Calculated properties

When a defect pair of C at the Si position and C at the Si position in low quartz (silicon dioxide) (charge +1, spin 1/2, about C1 symmetry, nucleus: Si with 4 O at 1.60 to 1.66 Å, 1.66 Å from the atom with the most spin) is calculated with PBEsol on HSE06 geometries (remark: the isotropic part lacks core polarization), the isotropic part of the ²⁹Si hyperfine tensor is 40.4 MHz and the anisotropic ²⁹Si hyperfine constant b (A∥ = a + 2b) is -0.82 MHz.

We ran DFT-r2SCAN on diffusion of the Ni vacancy in bulk NiAl (remark: this method missed its lab check) and found that its barrier to migration is 2.79 eV.

We ran transition-state theory on r2SCAN+rVV10 on the reaction O-H* + HfCl4 → O-HfCl3* + HCl at a full inhibitor layer of (dimethylamino)trimethylsilane (bound by SiMe3(NMe2) + H* → SiC3H9* + C2H7N; 2.7 per nm²) on a-Al₂O₃ (7.2 OH/nm²) (at a gas pressure of 10 Pa, in a 1.11 nm² simulation cell) (remark: not checked against measurements; one patch of a glass that a learned potential made; the slab has a lower form; with estimated vibrations) and found that its Arrhenius activation energy referenced to the adsorbed state at 250 °C is 0.72 eV, its log10 A (s⁻¹), reaction from the adsorbed state, 250 °C is 13.1, its decadic logarithm of the rate coefficient in s⁻¹ for reaction out of the adsorbed state at 250 °C is 6.1, its lg(k_rev/s⁻¹), T = 250 °C is 10.2 and its log10 of the reaction probability per surface collision at 250 °C is -5.1.

We ran DFT-r2SCAN on a Ga atom (neighbours O at 1.83, 1.84, 1.86 and 1.90 Å; nearest metal Zn at 3.02 Å; 4.4 Å from the defect) at an O vacancy (charge +1; the missing O was bonded to 2 Ga and 2 Zn; nearest metals Zn at 1.8 Å, Ga at 2.1 Å, Ga at 2.4 Å, Zn at 2.6 Å and Ga at 3.1 Å) in a-InGaZnO₄ at a low density of 5.53 g/cm³ (remark: not checked against measurements; a learned potential made the glass; this method's Ga and In couplings were 30 to 70% too small in two measured radicals; the isotropic part lacks core polarization; this form is never the stable one in HSE06) and found that its isotropic hyperfine parameter for ⁶⁹Ga is 34.8 MHz, its ⁶⁹Ga hyperfine tensor eigenvalue closest to zero is 31.7 MHz, its intermediate-magnitude principal component of the gallium-69 hyperfine interaction is 31.9 MHz and its ⁶⁹Ga hyperfine coupling Azz (largest-magnitude principal value) is 40.7 MHz.

We ran rev-vdW-DF2//r2SCAN+rVV10 on H2O adsorbed on a full inhibitor layer of (dimethylamino)trimethylsilane (bound by SiMe3(NMe2) + H* → SiC3H9* + C2H7N; 2.0 per nm²) on β-phase Si₃N₄(0001) covered by 6.0 OH and 6.0 NH per nm² (1.50 nm² surface unit cell) (remark: r2SCAN+rVV10 missed its lab check on layers' densities and losses; the slab has a lower form) and found that its energy of molecular adsorption, with negative values meaning bound is -0.32 eV.

When a C atom (bonded to H, 2 C and Mg; one of 2 alike) of intact adsorbed MgCp2 on clean Mo(110) surface (at a coverage of 0.89/nm²) is calculated with r2SCAN ΔSCF on r2SCAN+rVV10 geometries (remark: not checked against measurements; partly dissociated, with a bond stretched by over 18%), the core-level C 1s binding-energy shift (relative to C bonded to H, 2 C and Mg in gaseous MgCp2, after adding the adsorbate-free surface's work function) is -1.10 eV, the initial-state part of the C 1s shift (relative to C bonded to H, 2 C and Mg in gaseous MgCp2, after adding the adsorbate-free surface's work function) is 1.40 eV and the final-state (screening) part of the C 1s shift (relative to C bonded to H, 2 C and Mg in gaseous MgCp2, after adding the adsorbate-free surface's work function) is -2.50 eV.

We ran r2SCAN+rVV10 on polar orthorhombic (Pca21) ZrO2 with Mg on 6.25% of the cation sites and compensating vacancies on 3.12% of the O sites (stress-free, one quasi-random Zr30Mg2O62 cell) and found that its volume per cation is 33.82 Å³ and its ⟨δ_polar⟩ of the anions from fluorite sites is 0.234 Å.

We ran ωB97X-D3(BJ) on gaseous HfCp2H⁻ (triplet, anion of: bis(cyclopentadienyl)hydridohafnium) (remark: a ground state's spin is unsure; more diffuse functions might bind the anion more) and found that its Hirshfeld charge on Hf is 0.17 e, its Hirshfeld charge of each Cp ring is -0.46 e, its Hirshfeld charge on the terminal H atom bonded to the central Hf is -0.24 e, its net Hirshfeld spin population at the Hf site is 1.19, its Hirshfeld spin population on each cyclopentadienyl ligand is 0.39 and its Hirshfeld spin population on the terminal H atom bonded to the central Hf is 0.03.

When the reaction HfCp(NMe2)3 → Hf(C5H5)(NMe2)2* + NMe2* (HfCp(NMe2)3 = (cyclopentadienyl)tris(dimethylamido)hafnium) at a full inhibitor layer of pyrrole (bound by pyrrole → C4H4N* + ½ H2; 4.0 per nm²) on clean Cu(111) surface (at a gas pressure of 10 Pa, in a 1.48 nm² simulation cell) is calculated with transition-state theory on r2SCAN+rVV10 (remark: not checked against measurements; an unconfirmed saddle; the inhibitors move aside, over an unknown barrier; with estimated vibrations), the log10 A (s⁻¹), reaction from the adsorbed state, 250 °C is 9.8 and the decadic logarithm of the rate coefficient in s⁻¹ for reaction out of the adsorbed state at 250 °C is -4.6.

We ran r2SCAN+rVV10//rev-vdW-DF2 on cyclo[C(CHCH3)CHCHCHCH] adsorbed on Rh(211) (remark: the same calculation in rev-vdW-DF2 missed its lab check; the slab's lower magnetic state isn't used) and found that its surface binding energy of the adsorbate, Eb (negative if bound) is -4.17 eV and its E_f (vs. CH₄(g), H₂(g)) is 5.17 eV.

When hexagonal V₂GaC [No. 194] (r2SCAN-optimized geometry) is calculated with DFT-PBEsol, the areal ballistic conductance for transport normal to the (0001) plane is 0.455 ×10¹⁵ S/m², the areal ballistic conductance for transport normal to the (10-10) plane is 0.688 ×10¹⁵ S/m², the areal ballistic conductance for transport normal to the (11-20) plane is 0.690 ×10¹⁵ S/m² and the areal ballistic conductance for transport normal to the (10-11) plane is 0.687 ×10¹⁵ S/m².

We ran r2SCAN on r2SCAN+rVV10 geometries on a Cl atom (bonded to 3 Co of the surface) of reacted AlMe2Cl (split into CH3Al (on Co), CH3 (on Co) and Cl (on Co)) on clean Co(0001) surface (at a coverage of 1.19/nm²) (remark: other products may be lower) and found that its Bader atomic charge q(Cl) in the electronic ground state is -0.57 e, its Bader charge of Cl with the core hole (hole charge included) is -0.06 e and its core-hole-induced increase in the adsorbate's Bader electron count (overestimates CT) is 0.57.

When a rearranged form of bare monoclinic HfO2(001), after replacing 8.5 O per nm² by S (surface unit cell of 1.05 nm²) is calculated with rev-vdW-DF2//r2SCAN+rVV10 (remark: a rebuilt layer, which a real surface needn't reach), the change in the vacuum level from the unmodified surface, with potentials aligned deep in the slab is 0.77 eV.

When MoPt2 [Immm] (r2SCAN structure, axes a < b < c) is calculated with LAK (remark: the lattice has imaginary phonons at 295 K in one or more functionals), the ρλ along the a axis at constant λ is 5.06 ×10⁻¹⁶ Ω m², the resistivity–mean free path product for transport along b, constant-λ approximation is 11.0 ×10⁻¹⁶ Ω m², the resistivity–mean free path product for transport along c, constant-λ approximation is 15.2 ×10⁻¹⁶ Ω m² and the ρλ product (constant mean free path, from the direction-averaged conductivity) is 8.45 ×10⁻¹⁶ Ω m².

When a Ga atom (bonded to 5 O; 3.93 Å from the defect) at an O vacancy holding one H (charge +1; as H on metal; the missing O was bonded to 2 In, 1 Ga and 1 Zn; nearest metals Ga at 1.7 Å, In at 2.1 Å, In at 2.6 Å, Zn at 2.6 Å and Ga at 3.7 Å) in amorphous In-Ga-Zn oxide (In:Ga:Zn = 1:3:2) is calculated with DFT-r2SCAN (remark: such values missed their lab check; a learned potential made the glass), the ⁷¹Ga quadrupolar coupling constant C_Q is -14.1 MHz and the quadrupolar asymmetry parameter ηQ is 0.61.

When a Ru atom (bonded to 7 C) of intact adsorbed tricarbonyl(1,3-cyclohexadiene)ruthenium on bare TiN(100) (coverage 0.86 per nm²) is calculated with RPBE ΔSCF on r2SCAN+rVV10 geometries (remark: not checked against measurements; less sure for a transition metal in a compound), the core-level Ru 3d5/2 binding-energy shift (relative to Ru bonded to 7 C in gaseous Ru(chd)(CO)3, after adding the adsorbate-free surface's work function) is -2.88 eV.

We ran r2SCAN-D4//ωB97X-D3(BJ) on the homogeneous gas-phase protolytic reaction between MoOCl₄ and N₂H₄ producing MoO(NH₂NH)Cl₃ and HCl (remark: the same calculation in ωB97M-V missed its lab check on transition metals' reaction enthalpies) and found that its 298 K reaction enthalpy is -47.6 kJ mol⁻¹.

When B at the C position in orthorhombic silicon carbodiimide nitride (Si₂CN₄) [No. 41] (μ_B = -2.75 eV and μ_C = 0 eV, referenced to the elements) is calculated with r2SCAN with HSE06 band edges + a polaron self-interaction correction (remark: the host itself is unstable; the chemical potentials are unsure; not checked against measurements), the defect formation energy at the valence band maximum (q = 0) is 2.56 eV.

When the first transition state in the aqueous oxidation of the Ge-Ge bond of GeF3-GeH3 (a cluster model of germanium) by peracetic acid (3 further explicit waters, etchant at 1 mol/L, multistep oxidation; at this point: Ge-O forms, Ge-Ge breaks and H transfer) is calculated with B3LYP-D4/C-PCM, the Ge–Ge_LG distance (LG: leaving group) is 2.471 Å and the unsigned wavenumber of the imaginary mode is 33 1/cm.

We ran LAK on orthorhombic Ni₃Sb [No. 59] (r2SCAN-relaxed structure, a < c < b) and found that its areal ballistic conductance for transport normal to the (001) plane is 0.863 ×10¹⁵ S/m², its areal ballistic conductance for transport normal to the (100) plane is 0.980 ×10¹⁵ S/m², its areal ballistic conductance for transport normal to the (010) plane is 0.748 ×10¹⁵ S/m², its areal ballistic conductance for transport normal to the (110) plane is 0.927 ×10¹⁵ S/m², its areal ballistic conductance for transport normal to the (101) plane is 0.963 ×10¹⁵ S/m² and its areal ballistic conductance for transport normal to the (011) plane is 0.803 ×10¹⁵ S/m².

When the pre-reaction complex of the gas-phase reaction HCl + Si(NH₂)₄ → NH₃ + SiCl(NH₂)₃ (singlet; second reactant: a molecular model of an amino group; surface modeled: silicon nitride) is calculated with PW6B95-D3(BJ)//ωB97X-D3(BJ) (remark: not checked against measurements), the H(298 K) − ΣH(free reactants, 298 K) is -36.0 kJ mol⁻¹.

When the reaction of adsorbed cyclo[C(C(CH₂)₂)CHCHC(CH₃)CHCH] with adsorbed O to adsorbed cyclo[C(C(CH₂)₂)CCHC(CH₃)CHCH] and OH on Ru(10-15) is calculated with rev-vdW-DF2, the carbon-hydrogen distance in the activated complex (bond being broken) is 1.74 Å, the H···O distance in the TS geometry (bond making) is 1.06 Å, the ν‡ (magnitude of the imaginary frequency, fixed slab) is 172 1/cm, the q_Bader(ads) at the TS is -1.44 e and the ZPE difference between transition state and initial state is -0.05 eV.

When an O atom (bonded to 1 In and 3 Zn; 2.87 Å from the defect) at interstitial H (charge -1; as H on metal; nearest metals Zn at 1.7 Å, In at 1.9 Å, Zn at 2.5 Å, Zn at 3.2 Å and In at 3.3 Å) in amorphous In-Zn-O with In:Zn = 1:1 is calculated with DFT-r2SCAN (remark: such values missed their lab check; a learned potential made the glass; usually not the lowest form at this charge), the ¹⁷O quadrupole coupling C_Q (eQV_zz/h) is 2.72 MHz and the quadrupolar asymmetry parameter ηQ is 0.53.

When a free-standing 4.98 nm thick (111) film of Pt [Fm-3m] (22 atomic layers) is calculated with DFT-PBEsol (remark: this method missed its lab check on elements' work functions), the electron work function is 5.83 eV.